Task: estimate the PBEsol ΔSCF on r2SCAN+rVV10 geometries result for a surface Si atom (bonded to H and 2 Si, and to S of the adsorbate; 0.1 Å above the adsorbate-free surface's top heavy atom; one of 2 alike) beside adsorbed atomic S on H-covered Si(100)-p(2×1) with all dimers doubly occupied (one H per dimer Si) (adsorbate coverage of 0.85 per nm²) (remark: its lab check passed, but had no case like this; a bond of the surface opens).
Answer: Si 2p3/2 XPS peak position on a binding-energy scale zeroed at the adsorbate-free surface's vacuum level and calibrated with one measured line 104.75 eV and Si 2p3/2 relative binding energy (substrate line set to zero) 0.76 eV

Q: What does HSE06 ΔSCF on r2SCAN+rVV10 geometries give for a surface Si atom (bonded to O and 2 C, and to O of the adsorbate; 1.3 Å below the adsorbate-free surface's top heavy atom) beside reacted acetone (turned into C4H9O (with CH3 from the slab, on Si)) on α-cristobalite SiO2(101) surface with 2.4 OSi(CH3)3 and 2.4 OH groups per nm² (adsorbate coverage of 0.61 per nm²) (remark: its lab check passed, but had no case like this; one of several forms of this termination; other products may be lower)?
A: The Si 2p3/2 XPS peak position on a binding-energy scale zeroed at the adsorbate-free surface's vacuum level and calibrated with one measured line is 106.09 eV and the Si 2p3/2 relative binding energy (substrate line set to zero) is -1.78 eV.

Task: estimate the r2SCAN ΔSCF on r2SCAN+rVV10 geometries result for a Si atom (in SiH3; bonded to 3 H, and to O of the surface) of reacted SiH4 (split into SiH3 (on Al and O) and H (on Al)) on pristine α-Al2O3(0001) (adsorbate coverage of 0.73 per nm²) (remark: its lab check passed, but had no case like this; other products may be lower).
Answer: Si 2p3/2 XPS peak position on a binding-energy scale zeroed at the adsorbate-free surface's vacuum level and calibrated with one measured line 107.08 eV

Q: What does PBEsol ΔSCF on r2SCAN+rVV10 geometries give for a surface Si atom (bonded to 3 Co and Si, and to N of the adsorbate; 1.4 Å below the adsorbate-free surface's top heavy atom) beside adsorbed atomic N on clean CoSi2(111) surface with Si–Co–Si trilayer termination (adsorbate coverage of 0.91 per nm²) (remark: its lab check passed, but had no case like this; a bond of the surface opens)?
A: The Si 2p3/2 binding energy (referenced to the Fermi level, calibrated to one measured line) is 99.89 eV and the Si 2p3/2 relative binding energy (substrate line set to zero) is 0.32 eV.

Q: What does r2SCAN ΔSCF on r2SCAN+rVV10 geometries give for a Si atom (in C6H17N3Si; bonded to 3 N, and to 2 W of the surface) of reacted SiH(NMe2)3 (split into C6H18N3Si (on W) and H (on W)) on adsorbate-free W(110) (adsorbate coverage of 0.88 per nm²) (remark: its lab check passed, but had no case like this; other products may be lower)?
A: The Si 2p3/2 binding energy (referenced to the Fermi level, calibrated to one measured line) is 101.19 eV.

Q: What does PBEsol ΔSCF on r2SCAN+rVV10 geometries give for a Si atom (bonded to 4 F, and to 2 O of the surface) of intact adsorbed SiF4 on bare amorphous InGaZnO4 (coverage 0.86 per nm²) (remark: its lab check passed, but had no case like this; one small patch, and a learned potential made the glass)?
A: The Si 2p3/2 XPS peak position on a binding-energy scale zeroed at the adsorbate-free surface's vacuum level and calibrated with one measured line is 108.93 eV.

Q: What does RPBE ΔSCF on r2SCAN+rVV10 geometries give for a Si atom (in SiH; bonded to H, and to 3 Ru of the surface) of reacted SiH4 (split into SiH2 (on Ru) and 2 × H (on Ru)) on Ru(0001)-(2×2) with 0.25 ML of O in hcp sites (adsorbate coverage of 0.99 per nm²) (remark: its lab check passed, but had no case like this; other products may be lower)?
A: The Si 2p3/2 binding energy (referenced to the Fermi level, calibrated to one measured line) is 99.52 eV.

Task: estimate the PBEsol ΔSCF on r2SCAN+rVV10 geometries result for a surface Si atom (bonded to 4 Ni and Si, and to O of the adsorbate; 0.1 Å above the adsorbate-free surface's top heavy atom; one of 2 alike) beside reacted CF3COOH (split into OH (on Si) and C2F3O (on Ni and Si)) on bare NiSi(010), in the setting Pnma, whose b is the shortest axis (coverage 0.89 per nm²) (remark: its lab check passed, but had no case like this; the thin slab distorts; the surface is metastable, as it has a lower form; other products may be lower).
Answer: Si 2p3/2 binding energy (referenced to the Fermi level, calibrated to one measured line) 99.88 eV and Si 2p3/2 relative binding energy (substrate line set to zero) 0.11 eV

Q: What does r2SCAN ΔSCF on r2SCAN+rVV10 geometries give for a Si atom (bonded to H, and to 2 Si and 2 Ti of the surface) of intact adsorbed Si2H6 on bare (001) surface of C54-TiSi2 (adsorbate coverage of 0.64 per nm²) (remark: its lab check passed, but had no case like this; the thin slab distorts; the surface is metastable, as it has a lower form; partly dissociated, with a bond stretched by over 18%; at best metastable, as a reacted form is lower)?
A: The Si 2p3/2 binding energy (referenced to the Fermi level, calibrated to one measured line) is 99.81 eV, the Si 2p3/2 relative binding energy (substrate line set to zero) is 0.84 eV, the Si 2p3/2 CLS in the initial-state approximation, relative to the substrate peak is 0.60 eV and the final-state (screening) contribution to the Si 2p3/2 binding energy shift from the substrate line is 0.24 eV.

Task: estimate the PBEsol ΔSCF on r2SCAN+rVV10 geometries result for a Si atom (bonded to 3 C and Cl) of intact adsorbed SiMe3Cl on hydroxylated monoclinic HfO2 (-111) facet with 2.3 terminal OH and 2.3 μ-OH groups per nm² (adsorbate coverage of 0.76 per nm²) (remark: its lab check passed, but had no case like this; at best metastable, as a reacted form is lower).
Answer: Si 2p3/2 XPS peak position on a binding-energy scale zeroed at the adsorbate-free surface's vacuum level and calibrated with one measured line 106.68 eV

Task: estimate the r2SCAN ΔSCF on r2SCAN+rVV10 geometries result for the bare (0001) face of beta-Si3N4 (remark: its lab check passed, but had no case like this; the surface is metastable, as it has a lower form).
Answer: silicon 2p3/2 ionisation energy (interior line, approx. 3 Å below the surface, relative to vacuum, calibrated against a single measured line) 106.81 eV and nitrogen 1s ionisation energy (interior line, approx. 3 Å below the surface, relative to vacuum, calibrated against a single measured line) 402.64 eV

Task: estimate the PBEsol ΔSCF on r2SCAN+rVV10 geometries result for a Si atom (in C3H9Si; bonded to 3 C, and to N of the surface) of reacted SiMe3Cl (split into C3H9Si (on N and Ti) and Cl (on Ti)) on bare TiN(100) (coverage 0.86 per nm²) (remark: its lab check passed, but had no case like this; other products may be lower).
Answer: Si 2p3/2 binding energy (referenced to the Fermi level, calibrated to one measured line) 101.45 eV

Q: What does HSE06 ΔSCF on r2SCAN+rVV10 geometries give for a Si atom (in C3H9Si; bonded to 3 C, and to O of the surface) of reacted SiMe3Cl (split into C3H9Si (on O) and Cl (on Zr)) on ZrO2(-111) (monoclinic, hydroxylated, bridging OH at 4.5 nm⁻²) (adsorbate coverage of 0.75 per nm²) (remark: its lab check passed, but had no case like this; other products may be lower)?
A: The Si 2p3/2 XPS peak position on a binding-energy scale zeroed at the adsorbate-free surface's vacuum level and calibrated with one measured line is 106.05 eV.